DFT results

PuPt₅ (Cm, no. 8), Co-on-Pt substitution (Co_Pt) (site 3 of 3), 1/30 substitution
functional: GGA-PBEsol
lattice parameter a: 9.010 angstrom
unit cell dimension b: 5.247 angstrom
lattice parameter c: 5.221 angstrom
⟨dNN⟩ (dopant site, 6-fold coordination): 2.536 angstrom
atomic volume change ΔΩ/Ω0: -0.791 %

ZrNiAl-type GdPdAl, (101̄0) surface, 12.4 Å slab
functional: r2SCAN meta-GGA
remark: doubtful: it includes the strain energy of another functional's geometry
E_surf: 1.38 J/m^2

3R-MoS2 (R3m), As substituting for Mo, 1 in 16
functional: HSE06+D3(BJ)
calculated maximum gap around the Fermi energy: 0.759 eV
calculated ε(lowest unoccupied) − ε(highest occupied): 0.000 eV

Y2Sc2CSb2 (I4/mmm), (100) surface, 8.9 Å film
functional: r2SCAN meta-GGA
calculated E_gap: 0.00 eV